Calculated properties

Calculations on a Si atom (in C2H6Si; bonded to 2 C, and to 3 Ta of the surface) of reacted SiMe3Cl (split into C2H6Si (on Ta), CH3 (on Ta) and Cl (on Ta)) on bare θ-TaN(0001), ending in Ta (coverage 1.12 per nm²) with r2SCAN+rVV10 (remark: the surface is metastable, as it has a lower form; other products may be lower) yield a minimum bond distance r_min(Si–C) of 1.88 Å, a Si-C bond length (max) of 1.91 Å, a shortest Si–Ta_surf bond distance of 2.62 Å, a longest Si–Ta(surf) bond length of 2.66 Å and a Δz above the uppermost heavy atom of the adsorbate-free surface of 2.1 Å.
Calculations on a nearest-neighbor Be(Ga)–H(i) pair in CuAu-I ordered In0.5Ga0.5As (In and Ga in alternate (001) planes (the real alloy is mostly random), charge 0, Cs symmetry, local vibrational mode: the 2nd highest of 6) with PBEsol at r2SCAN's lattice (remark: the cell may be too small) yield a harmonic frequency calculated in the 64-atom host supercell with one k-point of 532 1/cm.
Calculations on Ni substituting for In at the In-core Lomer edge dislocation in cubic indium phosphide (InP) [F-43m, cubic] (Burgers vector 1/2⟨110⟩, line along ⟨110⟩, glide plane (001), core structure: 5/7 ring, one defect per 16.7 Å of line) with r²SCAN (remark: the crystal between the cell's cores is strongly sheared) yield a shortest interatomic distance to Ni at the core in charge state +1 of 2.19 Å, a Löwdin charge on Ni at the dislocation core in charge state +1 of 0.71 e, a local magnetic moment of Ni at the dislocation core, charge state +1 (Hirshfeld partitioning) of 1.01 μB, a lowest-energy site to core center distance (q = +1) of 2.8 Å and a ΔV/V (Voronoi) of its most favorable site in the clean core (q = +1) of 5.7 %.
With LAK on r2SCAN geometries, we obtain for a Ga atom (bonded to 4 O; 3.43 Å from the defect) (the lower in coupling of 2 such) at an O vacancy with one H 2.4 Å away (charge -1; as H on metal; the missing O was bonded to 4 Ga; the metals nearest to the vacant site are Ga at 1.2 Å, Ga at 1.5 Å, Ga at 3.2 Å, Ga at 3.4 Å and Ga at 3.4 Å) in amorphous Ga2O3 (remark: such values missed their lab check; a learned potential made the glass; metals trap two of the electrons) a quadrupole interaction constant C_Q of the ⁷¹Ga nucleus of -25.6 MHz.